Computed values

Calculations on the Si_B–Al_B pair in h-boron nitride (at the measured lattice, charge 0, spin 1/2, about C1 symmetry, nucleus: B with 3 N at 1.43 to 1.46 Å, 2.62 Å from the atom with the most spin) with HSE yield a quadrupole coupling eQVzz/h of ¹¹B of 3.70 MHz, a field-gradient asymmetry η of 0.01, a net spin on the atom (in its Voronoi cell) of 0.004 electrons and a net p spin on the atom (in its PAW sphere) of 0.001 electrons. Calculations on the W_Hf–Sc_Hf pair in m-hafnia (charge 0, spin 1/2, about C1 symmetry, nucleus: O with 1 W at 2.13 Å and 3 Hf at 2.17 to 2.28 Å, 2.13 Å from the atom with the most spin) with HSE yield an isotropic ¹⁷O hyperfine coupling a of -0.42 MHz, an axial ¹⁷O hyperfine coupling b (A∥ = a + 2b) of -5.10 MHz, a quadrupole coupling eQVzz/h of ¹⁷O of -2.46 MHz, a field-gradient asymmetry η of 0.14, a net spin on the atom (in its Voronoi cell) of 0.038 electrons and a net p spin on the atom (in its PAW sphere) of 0.012 electrons. With PBEsol on rescaled r²SCAN geometries, we obtain for Cl migration by the interstitial mechanism in Ni2Al3 (P-3m1) (remark: not checked against measurements; the lowest interstitial has a host atom off its site, which may take a high barrier to reach; in the undisturbed crystal it would dissolve less, bind to vacancies much more strongly and perhaps move faster; the barrier for three-dimensional diffusion is at rougher settings; one hop wasn't confirmed by a DFT saddle, so a barrier may be higher; reaching this path from the most stable site may cost more) a migration barrier for diffusion in three dimensions (without zero-point energy) of 3.09 eV and a migration barrier for diffusion in three dimensions (with zero-point energy from r2SCAN) of 3.07 eV. Calculations on a short-circuited Mo(110)/wurtzite Al0.67Sc0.33N(0001)/Mo(110) capacitor (8 cation planes thick, ordered alloy with zigzag chains of the rarer cation, bcc Mo strained to fit the film, single domain, with 1/3 O added for each outermost cation at its top interface) with RPBE on r²SCAN+rVV10 geometries (remark: not checked against measurements; an interface reacted; such voltages were far off in lab checks, mostly with the wrong sign) yield a built-in voltage (top electron barrier minus bottom, at zero displacement field) of 0.13 V. With r²SCAN, we obtain for a Ga atom (neighbours O at 1.83, 1.88 and 1.89 Å; H at 1.58 Å; nearest metal In at 3.07 Å; 1.58 Å from the defect) at an O vacancy holding two H (charge 0; as two H on metals; the missing O was bonded to 2 In and 2 Ga; nearest metals Ga at 1.6 Å, Ga at 1.9 Å, In at 2.9 Å, In at 3.4 Å and In at 3.5 Å) in amorphous In-Ga-Zn-O (In:Ga:Zn = 3:2:1) (remark: not checked against measurements; a learned potential made the glass; includes a lasting rearrangement of the glass; with the core hole its sign may differ) an initial-state Ga 1s binding-energy shift (relative to its element's mean in the defect-free film) of 0.33 eV and an initial-state Ga 1s binding-energy shift (relative to the same atom without the defect) of 0.07 eV. Calculations on BH3* → BH2* + H* on Mo(110) precovered with 4.5 N(CH3)2/nm² (1.12 nm² cell) with harmonic transition-state theory on optB88-vdW//rev-vdW-DF2 (remark: the same calculation in rev-vdW-DF2 missed its lab check on clean surfaces' barriers; the layer rearranges into a higher form than its reference, and a lower one may exist; any barrier to entering the layer is left out) yield a log10 of the reaction probability per collision from the gas (300 °C, if the layer doesn't block it) of 0.0. Calculations on an S vacancy near the interface of amorphous Al2O3 on monolayer MoS2 (1.5 Å into the monolayer MoS2 from interface 1) with TASK (remark: one site in one model; one charge is only metastable; a broken-symmetry spin state; the same calculation in HSE06 missed its lab check) yield a transition level above valence band of monolayer MoS2 (-1/-2) of 2.06 eV. With PBEsol on r²SCAN geometries, we obtain for Sb on Mo's site in Mo3Al (Pm-3n) (rich limits set by the pure elements or spontaneous vacancies, ignoring other compounds) (remark: not checked against measurements) a solution energy (Mo-rich, Sb from bulk Sb) of 2.39 eV and a solution energy (Al-rich, Sb from bulk Sb) of 2.07 eV. Calculations on N diffusion along the Σ9 (114)[1-10] symmetric tilt grain boundary in bcc W with RPBE (remark: the same calculation in r2SCAN missed its lab check) yield an energy of the substitutional N above the most stable state of N there of 1.18 eV and an energy of the interstitial N above the most stable state of N there of 0.00 eV. With r²SCAN, we obtain for a Ga atom (neighbours O at 1.83, 1.84 and 1.93 Å; H at 1.55 Å; nearest metal Zn at 2.97 Å; 1.55 Å from the defect) at an O vacancy holding one H (charge -1; as H on metal; the missing O was bonded to 3 Ga; nearest metals Ga at 1.6 Å, Ga at 2.1 Å, Ga at 2.2 Å, Zn at 3.2 Å and Ga at 3.6 Å) in amorphous Ga-Zn oxide (Ga:Zn = 5:1) (remark: such values missed their lab check; a learned potential made the glass; metals trap two of the electrons) a quadrupole coupling C_Q of ⁷¹Ga of -21.5 MHz and a field-gradient asymmetry η of 0.86. With rev-vdW-DF2, we obtain for the reaction Ni(dmap)2* → Ni(dmap)* + dmap* on Al/Ni-terminated NiAl(110) precovered with 1.8 CH3CH(CH2)CH3 per nm² (1.64 nm² cell, dmap: 1-dimethylamino-2-propoxide) (remark: this method missed its lab check on clean surfaces' barriers; the path may rise further; only an estimate, as no saddle converged; DFT didn't follow the whole path) an activation barrier from the adsorbed reactant of 0.27 eV. With HSE, we obtain for the point defect Cr_Ti in rutile titania (P4_2/mnm, No. 136) (net spin 0 μB at charge +2 and 1 μB at charge +1) (remark: a lower electronic state was found; depends on the cell's size; the host also self-traps holes; such barriers missed their lab check, and real ones can be far lower) a classical capture barrier from the configuration-coordinate curves (hole capture at charge +1) of 0.11 eV and a Marcus capture barrier (hole capture at charge +1) of 0.10 eV. With harmonic transition-state theory on rev-vdW-DF2, we obtain for the splitting of surface-bound N2H4 into 2 surface-bound NH2 fragments on the (111) face of rhodium already carrying 9.9 CO per square nanometer (1.01 nm² cell) (remark: this method missed its lab check on clean surfaces' barriers) a log10 of the forward rate constant in s⁻¹ (200 °C) of 1.0, a log10 of the forward rate constant in s⁻¹ (300 °C) of 3.3, a log10 of the forward rate constant in s⁻¹ (400 °C) of 4.9 and a log10 of the backward rate constant in s⁻¹ (300 °C, per site at unit coverages) of 1.5. Calculations on a self-supporting film (orientation (001), thickness 3.14 nm) of IrSi (iridium monosilicide) (Pnma, No. 62) (40 atomic layers, both faces Si-terminated and cut 0.89 Å above the next Ir layer) with PBEsol on rescaled r²SCAN geometries (remark: this method missed its lab check on elements' work functions) yield a work function of 4.86 eV. With RPBE//rev-vdW-DF2, we obtain for SiH3N(CH3)2(ads) → N(CH3)2(ads) + SiH3(ads) on TaSi2(10-12) (Si termination, I precoverage 6.5 nm⁻²) (1.53 nm² cell) (remark: the surface itself rearranges; an adsorbed state may be short-lived; it may split as it lands; the layer rearranges into a higher form than its reference, and a lower one may exist; the search may have missed a lower arrangement of the layer; the reactant is unbound in this method, so this means little) an activation barrier from the adsorbed reactant of 4.19 eV. With r²SCAN+rVV10, we obtain for the band of the N-H stretch of weakly hydrogen-bonded NH bonded to two Si (2 modes per cell) at the reacting site before the step N-H* + B2H6 → N-B2H5* + H2 on β-Si3N4(0001) surface terminated with 6.0 NH2 and 6.0 NH per nm² (1.5 nm² cell) (remark: not checked against measurements) an infrared intensity (per cell, field normal to the surface) of 22 km/mol. With ωB97X-D3(BJ), we obtain for the reactant complex (RC) for the abstraction Pt(CH3)2(CO)2(g) + CH3(g) → Pt(CH2)(CH3)(CO)2(g) + CH4(g) (doublet) an entropy at 298 K and 1 bar relative to the separated reactants of -143.8 J/(mol K), a Pt-C distance (additional bond between the two reactants) of 2.20 Å, a Pt-C Mayer bond order (additional bond between the two reactants) of 0.74, a total Hirshfeld charge on the first reactant's atoms of 0.11 e and a net spin population on the first reactant's atoms of 0.66. Calculations on interstitial H near the interface of HfO2 on In-terminated InP(001) (0.5 Å into the amorphous HfO2 from interface 2, the lower cation-terminated (001) face of InP against HfO2, bonded to 1 H at charge +1, bonded to 1 Hf + 1 In at charge -1) with HSE (remark: one site in one model; the defect moves or rebonds away from this site; a charge may be bound only by the small cell; this method missed its lab check) yield an isotropic In-115 hyperfine coupling of the atom with the most spin (charge state 0) of 3968.0 MHz. Calculations on an ordered monolayer of the phosphonic acid C11H23O3P (R-PO(OH)2 → RPO3H* + ½ H2, R = undec-10-enyl) on bare Ir(111) substrate (4.49 molecules per nm², 2 per cell) with optB88-vdW on rev-vdW-DF2 geometries (remark: not checked against measurements; noisy by about 0.05 eV) yield a work function of the uncoated surface of 5.77 eV. Calculations on the gas-phase protonolysis TS for AlH(CH3)2 + HBr → AlH(CH3)Br + CH4 (singlet path) with ωB97X-D3(BJ) yield a magnitude of the imaginary frequency of 555 cm-1 and a total Hirshfeld charge on the first reactant's atoms of -0.06 e. Calculations on the reaction AsH3(g) → AsH2* + H* (dissociative adsorption; AsH2 goes to the Al atom and H to the N atom) at two top atoms that face each other across a trough (bare Al and bare N) on pristine AlN(10-10) (1.23 nm² cell) with r²SCAN+rVV10 yield a length of the new As-Al bond in the product of 2.49 Å and a length of the new H-N bond in the product of 1.03 Å. Calculations on the etch step (*Ge)GeH3 + H(g) → *Ge• + GeH4(g) (H• breaking the last Ge-Ge back bond; once the site has reacted with 2 H2) on Ge(110) with one H on each top Ge atom (1.36 nm² cell) with rev-vdW-DF2//r²SCAN+rVV10 (remark: r2SCAN+rVV10 missed its lab check on barriers; no saddle was found; semilocal DFT tends to lower or remove radicals' barriers) yield an overall barrier (largest rise from any state to a later one, desorption included) of 0.23 eV. Calculations on an O atom (bonded to 4 Zn; 3.23 Å from the defect) at an O vacancy (charge +2; the missing O was bonded to 4 Zn; nearest metals Zn at 2.1 Å, Zn at 2.6 Å, Zn at 2.7 Å, Zn at 2.8 Å and Zn at 3.4 Å) in a-Ga-Zn-O (cation ratio Ga:Zn = 1:5) with r²SCAN (remark: such values missed their lab check; a learned potential made the glass) yield a quadrupole coupling C_Q of ¹⁷O of 1.71 MHz and a field-gradient asymmetry η of 0.30. With rev-vdW-DF2, we obtain for the reaction Rh(CH2CHCH2)(CO)2* → Rh(CH2CCH2)(CO)2* + H* on Si-terminated MnP-type RhSi(011) (axes b < a < c) precovered with 3.8 CH2CHCH2 per nm² (1.58 nm² cell) (remark: this method missed its lab check on clean surfaces' barriers; the layer has a lower arrangement that the search missed; the surface itself rearranges; the barrier may be too low, as DFT didn't follow the whole path) an activation barrier from the adsorbed reactant of 1.49 eV and an energy of the transition state less that on the clean surface, both relative to the gas of 0.79 eV.